the first intermediate in the aqueous cleavage of the Si-O bond of Si(OH)3-OSn(OH)3 (a cluster model of a silicate of Sn) by HF, 3 further explicit waters, etchant at 1 mol/L, associative path; at this point: adduct by B3LYP-D4/C-PCM → interatomic distance r(Si-O) for the bond to the departing group 1.649 angstrom, internuclear separation R(Si–F) of the new bond 1.766 angstrom, ∠(new ligand–central atom–leaving group) 92 deg
first transition state in the aqueous cleavage of the Si-O bond of Si(OH)3-OH by water (helped by ethylenediamine), 3 further explicit waters, etchant at 1 mol/L, associative path; at this point: Si-O forms and H transfer by B3LYP-D4/C-PCM → interatomic distance r(Si-O) for the bond to the departing group 1.650 angstrom, imaginary frequency (absolute value) 244 1/cm, bond-forming Si–O distance 2.032 angstrom, angle of the bond being formed to the leaving-group bond 86 deg